Computed values

an O vacancy near the interface of amorphous Al2O3 on amorphous InGaZnO4, 4.2 Å into the amorphous Al2O3 from interface 2, at a site bonded to 3 Al
functional: TASK
remark: one site in one model; one charge is only metastable; not converged with the cell's size; a lower structure may be missing; the same calculation in HSE06 missed its lab check
(+2/+1) charge transition level above the VBM of amorphous InGaZnO<sub>4</sub>: 5.06 eV
(+2/0) charge transition level above the VBM of amorphous InGaZnO<sub>4</sub>: 4.08 eV

oxygen-vacancy–nitrogen complex near the amorphous SiO<sub>2</sub>/amorphous InGaZnO<sub>4</sub> interface (model no. 2), depth in a-InGaZnO<sub>4</sub> = 0.5 Å, relative to interface 2
functional: HSE06
remark: one site in one model; the glass itself may hold the carrier; includes a wider rearrangement of the stack; this method missed its lab check
(+3/+2) charge transition level above the VBM of amorphous InGaZnO<sub>4</sub>: 0.29 eV